First-principles data

the Sr-Cu-Ga compound SrCu$_4$Ga$_4$ (I4/m) was studied in PET-OMat-S (machine-learned potential), where its stiffness matrix element C44 equals 17.05 GPa and its VRH Poisson's ratio equals 0.342.
the Pd-Al compound Pd$_8$Al (I4/mmm) was studied in MEAM (force field), where its stiffness matrix element C44 equals 66.07 GPa, its VRH Poisson's ratio equals 0.390, its polycrystalline P-wave velocity equals 4.722 km/s, its speed of sound (shear waves, polycrystal) equals 2.008 km/s and its Θ$_D$ (elastic) equals 278.1 K.
Within optPBE-vdW, LiNbO3-type ZnTiO$_3$ (R3c) is found to have a stiffness matrix element C44 of 58.13 GPa, a VRH Poisson's ratio of 0.322, a polycrystalline P-wave velocity of 7.169 km/s, a speed of sound (shear waves, polycrystal) of 3.675 km/s and a Θ$_D$ (elastic) of 556.5 K.
Within SevenNet-l3i5 (machine-learned potential), the hafnium iron germanide HfFe$_4$Ge$_2$ (P4$_2$/mnm) is found to have a stiffness matrix element C44 of 55.59 GPa, a VRH Poisson's ratio of 0.385, a polycrystalline P-wave velocity of 4.481 km/s, a speed of sound (shear waves, polycrystal) of 1.938 km/s and a Θ$_D$ (elastic) of 275.9 K.
HfIrIn (P-62m) was studied in PET-MAD-S 1.6 (machine-learned potential), where its stiffness matrix element C44 equals 98.20 GPa, its VRH Poisson's ratio equals 0.314, its polycrystalline P-wave velocity equals 4.045 km/s, its speed of sound (shear waves, polycrystal) equals 2.105 km/s and its Θ$_D$ (elastic) equals 265.6 K.
the molybdenum chromium ruthenium nitride Mo$_2$CrRuN$_4$ (P$\bar{3}$m1) was studied in MACE-MPA-0 (machine-learned potential) (remark: doubtful: the cell is unstable against strain in DFT), where its stiffness matrix element C44 equals 123.6 GPa, its VRH Poisson's ratio equals 0.312, its polycrystalline P-wave velocity equals 7.765 km/s, its speed of sound (shear waves, polycrystal) equals 4.059 km/s and its Θ$_D$ (elastic) equals 637.3 K.
Within PET-MAD-S 1.6+D3(BJ) (machine-learned potential), the zinc gallium tin nitride Zn$_3$Ga$_2$Sn$_3$N$_8$ (P$\bar{4}$) is found to have a stiffness matrix element C44 of 115.4 GPa and a VRH Poisson's ratio of 0.292.
Within SevenNet-l3i5 (machine-learned potential), the zirconium oxide ZrO$_2$ (P4$_2$/nmc) is found to have a stiffness matrix element C44 of 6.90 GPa, a VRH Poisson's ratio of 0.376, a polycrystalline P-wave velocity of 6.097 km/s, a speed of sound (shear waves, polycrystal) of 2.721 km/s and a Θ$_D$ (elastic) of 402.1 K. In experiments on it, the Poisson's ratio is 0.32 (tetragonal, ceramic). In experiments on ZrO2 (phase not stated), the longitudinal speed of sound is 7020 m/s (ceramic, sample density 5.70 g/cm3) and the transverse speed of sound is 3660 m/s, or 3.66 km/s (ceramic, sample density 5.70 g/cm3).